Computed values

## the aqueous cleavage of the Si-Si bond of Si(OH)3-SiH3 (a cluster model of silicon) by OH⁻, 1 further explicit water, etchant at 1 mol/L, associative path
DLPNO-CCSD(T)/CBS//B3LYP-D4 plus ωB97M-V/SMD solvation results
remark: this method missed its lab check; with so few waters the separated reactants lie too high, so the etchant seems too reactive
Gibbs energy change ΔG for forming the prereaction complex from the separated reactants at 25 °C: -31.8 kJ mol⁻¹
relative Gibbs energy of TS1 (Si-O bond forming and H transfer, 25 °C, separated reactants taken as zero): 19.5 kJ mol⁻¹
relative free energy ΔG of the adduct IM1 at 25 °C (separated reactants taken as zero): -16.7 kJ mol⁻¹
G$_{rel}$ of the second TS (Si–Si bond rupture, 25 °C, zero at the isolated reactants): -11.2 kJ mol⁻¹
relative Gibbs energy ΔG of INT2 (bond cleaved, incoming group bound to the central atom, 25 °C, separated reactants as zero): -49.5 kJ mol⁻¹
ΔG(TS3, H transfer) vs. separated reactants at 25 °C: -33.9 kJ mol⁻¹

## elemental rhodium (Rh) [Fm$\bar{3}$m, #225], (775) surface plane, unreconstructed, vicinal to (111)
PBEsol results
remark: not checked against measurements
work function Φ: 5.10 eV
experimental value: Rh (fcc, Fm-3m): work function = 4.8 eV (photoelectric)

## an isolated pair of neutral Y and Ir atoms, lowest electronic state found, relative to the separate atoms
scalar-relativistic Hartree-Fock results
remark: not checked against measurements
interatomic potential energy U(r) at r = 0.8 Å: 637.9 eV
interatomic potential energy U(r) at r = 0.9 Å: 384.3 eV
interatomic potential energy U(r) at r = 1 Å: 233.2 eV

## otherwise Cl-passivated Ge(001)-2×1 surface, reaction PH3(g) → PH2* + H* (dissociative adsorption) at the two atoms of one dimer (bare Ge and bare Ge), 2.56 nm² cell
transition-state theory on HSE06-D3(BJ)//r2SCAN+rVV10 results
remark: r2SCAN+rVV10 missed its lab check on barriers
log10 k (s⁻¹) for barrier crossing from the adsorbed state, 300 °C: 3.1
log10 k (s⁻¹) for barrier crossing from the adsorbed state, 400 °C: 4.5
log10 k (s⁻¹) for barrier crossing from the adsorbed state, 500 °C: 5.5

## gaseous BCl2(OSiMe3), name: dichloro(trimethylsiloxy)borane
ωB97M-V without VV10//ωB97X-D3(BJ) results
remark: not checked against measurements
orientationally averaged static electronic polarizability: 15.7 Å3

## D513 Ni2Al3(11-20) / 7.4 O atoms per nm² / D513 Ni2Al3(11-20) junction, listed from the bottom up, close-packed rows parallel
r2SCAN + Landauer transport results
remark: this method missed its lab check on sharp joins of pure metals; an idealized interface; a lower structure may exist
ASR (area-specific resistance): 2.95 fΩ m²
1 − T̄ (T̄ = mean electron transmission probability): 62.5 %
Landauer–Büttiker conductance per unit area: 0.2118 ×10¹⁵ S/m²

## wurtzite-type AlN containing Si at 6.25% of cation sites and charge-balancing cation vacancies at 2.08% of cation sites, (0001) film at -3% biaxial strain, one quasi-random Al44Si3N48 cell, single domain
LDA results
remark: not checked against measurements
C$_{11}$: 439 GPa
C$_{12}$: 184 GPa
C$_{13}$: 114 GPa
C$_{33}$: 447 GPa
C$_{44}$: 98 GPa

## heavily Sn-doped GaN (P6₃mc) at a doping level of 9.2×10²⁰ cm⁻³ (2.08% of Ga replaced), periodic array of neutral dopants, at the undoped r2SCAN lattice, no spin-orbit coupling
r2SCAN results
remark: not checked against measurements
cell volume times rms matrix element of the dopant potential between conduction states separated by 0.61 Å⁻¹ and lying 1.21 eV from the band edge: 150 eV Å³

## amorphous In-Zn oxide (In:Zn = 1:1), hydroxyl's H at interstitial H (charge +1)
LAK on r2SCAN geometries results
remark: such values missed their lab check, which had only other elements; a learned potential made the glass; some sites aren't minima in HSE06; most sites include a lasting rearrangement of the glass
mean abs(C_Q) for ²H over 15 sites: 0.207 MHz
²H nuclear quadrupole coupling constant C_Q (absolute value, minimum over 15 sites): 0.081 MHz
largest absolute ²H quadrupole coupling constant C_Q among 15 sites: 0.295 MHz
1σ variation over 15 sites in the unsigned ²H NMR quadrupolar coupling C_Q: 0.072 MHz
absolute ²H quadrupole coupling constant C_Q, averaged over the 5 sites where the attached O is coordinated by 2 In and 1 Zn: 0.182 MHz
size of the quadrupole coupling C_Q of ²H (mean over the 4 sites where its O is bonded to 3 In): 0.218 MHz

## gaseous BMe3(NHMe2)
PBE0-D3(BJ) results
r(B-C) between the central atom and the ligand: 1.621 Å
r(B-N) between the central atom and the ligand: 1.688 Å
intrinsic atomic orbital charge on the central B: 0.18 e
Q$_{Bader}$ of the central B: 1.95 e

## freestanding (001)-oriented ZrO$_2$ thin film 8 cation layers thick, cut from the ferroelectric orthorhombic Pca2_1 phase, polar axis c, with 1 × (OH⁻ added on the positive face and H⁺ added on the negative face) per 27 Å² cell
r2SCAN+rVV10 results
remark: not checked against measurements
layer-averaged cation Bader charge (cation layer 1, numbered from the positive face of the polarisation): 2.64 e
layer-averaged cation Bader charge (cation layer 2, numbered from the positive face of the polarisation): 2.68 e
layer-averaged cation Bader charge (cation layer 3, numbered from the positive face of the polarisation): 2.68 e
layer-averaged cation Bader charge (cation layer 4, numbered from the positive face of the polarisation): 2.68 e
layer-averaged cation Bader charge (cation layer 5, numbered from the positive face of the polarisation): 2.68 e
layer-averaged cation Bader charge (cation layer 6, numbered from the positive face of the polarisation): 2.68 e

## gas-phase dissociative ionization e⁻ + SiF4(NMe3) → SiF4⁺ + NMe3 + 2 e⁻
r2SCAN-D4//ωB97X-D3(BJ) results
remark: not checked against measurements
thermodynamic threshold (T = 0 K): 15.25 eV

## bare α-Al$_2$O$_3$ (0001) substrate, C atom (bonded to 3 F and C; one of 2 alike) of intact adsorbed hexafluoroacetylacetone (enol), coverage 0.73 per nm²
r2SCAN+rVV10 results
remark: at best metastable, as a reacted form is lower; a bond of the surface opens
shortest C–F bond length: 1.30 Å
largest bond length d(C–F): 1.47 Å
bond length d(C-C): 1.56 Å
perpendicular height above the outermost heavy atom of the adsorbate-free substrate: 2.5 Å

## asymmetric 50.1° grain boundary (2 -3 0)/(-2 8 -7) (Σ39) in bcc Mo
r2SCAN + Landauer transport results
remark: this method missed its lab check
ASR (area-specific resistance): 0.970 fΩ m²
average probability that an electron coming from the (2 $\bar{3}$ 0) grain is reflected: 53.8 %
average probability that an electron coming from the ($\bar{2}$ 8 $\bar{7}$) grain is reflected: 53.1 %
Landauer–Büttiker conductance per unit area: 0.5508 ×10¹⁵ S/m²

## InGaZnO$_4$ in a low-density amorphous state at 5.24 g/cm³, Ga atom (neighbours O at 1.84, 1.85 and 1.94 Å; H at 1.58 Å; nearest metal Ga at 3.02 Å; 1.58 Å from the defect) at an O vacancy holding one H (charge -1; as H on metal; the missing O was bonded to 2 Ga and 1 Zn; nearest metals Ga at 1.8 Å, Zn at 2.0 Å, Ga at 2.8 Å, Zn at 3.1 Å and Zn at 3.6 Å)
HSE06 on r2SCAN geometries results
remark: such values missed their lab check; a learned potential made the glass; it may ionize in a larger cell; metals trap two of the electrons, and in HSE06 such forms are almost never as stable as charge +1; the sign means little, as η is near 1
⁷¹Ga C_Q: 19.2 MHz
η (EFG): 0.97

## ordered Ga$_{0.125}$Al$_{0.875}$N [Cm, #8], Mo interstitial, an ordered alloy
DD-RSH-CAM results
remark: a lower state may be missing; the guest may have taken a host atom's site; less sure for a partly filled d or f shell; an unsure finite-size correction; this method missed its lab check
(+5/+3) defect level above the top of the valence band: 0.98 eV
(+5/+3) defect level below the bottom of the conduction band: 5.01 eV